{"formula": "Zr3Ta3In4", "sg": "Amm2", "xc": "DFT-PBE", "formation enthalpy [eV per atom]": 0.12}
{"formula": "ZrSi3CGe3", "sg": "R3m", "xc": "DFT-r2SCAN", "formation enthalpy [eV per atom]": 0.17}
{"formula": "ordered Hf0.5Zr0.5NbO4", "sg": "P2", "xc": "MACE-MPA-0 (machine-learned potential)", "formation enthalpy [eV per atom]": -3.05}
{"formula": "half-Heusler VNiAs", "sg": "F-43m", "xc": "SevenNet-l3i5 (machine-learned potential)", "formation enthalpy [eV per atom]": -0.24}
{"formula": "ZrTaSe2Te2", "sg": "Cm", "xc": "DFT-PBE", "remark": "doubtful: it includes the strain energy of another functional's geometry", "formation enthalpy [eV per atom]": -0.77}
{"formula": "CaCdGe", "sg": "P-62m", "xc": "DFT-PBEsol", "formation enthalpy [eV per atom]": -0.54}
{"formula": "ordered In0.75Ga0.25As", "sg": "P-43m", "xc": "PBE+D3", "formation enthalpy [eV per atom]": -0.27}
{"formula": "antifluorite Mg2Sn", "xc": "DFT-r2SCAN", "formation enthalpy [eV per atom]": -0.26, "experiment": "formation enthalpy = -78.4 kJ/mol"}
{"formula": "PtFeNi2", "sg": "Pmmm", "xc": "revPBE", "remark": "not the ground state; doubtful: it includes the strain energy of another functional's geometry", "formation enthalpy [eV per atom]": -0.02}
{"formula": "ordered InTe0.5S0.5", "sg": "Fmmm", "xc": "r2SCAN+rVV10", "remark": "doubtful: it includes the strain energy of another functional's geometry", "formation enthalpy [eV per atom]": -0.43}
{"formula": "Cd3P2", "sg": "Pn-3m", "xc": "DFT-PBE", "formation enthalpy [eV per atom]": 0.11, "experiment": "Cd3P2 (P42/nmc): formation enthalpy = -113 kJ/mol (298 K)"}
{"formula": "LuTaO4", "sg": "I-4m2", "xc": "DFT-PBEsol", "formation enthalpy [eV per atom]": -3.34}
{"formula": "BiAlSb2", "sg": "P-4m2", "xc": "revPBE", "formation enthalpy [eV per atom]": 0.07}
{"formula": "K6MnCl8", "sg": "Fm-3m", "xc": "DFT-PBE", "formation enthalpy [eV per atom]": -1.83}
{"formula": "AuCu2Cl3", "sg": "Cmc21", "xc": "SevenNet-0 (machine-learned potential)", "remark": "doubtful: it relaxed to a cell whose proportions differ from the given one's by over 8%", "formation enthalpy [eV per atom]": -0.32}
{"formula": "ZrNbO4", "sg": "Pmmn", "xc": "revTPSS", "remark": "doubtful: it includes the strain energy of another functional's geometry", "formation enthalpy [eV per atom]": -2.80}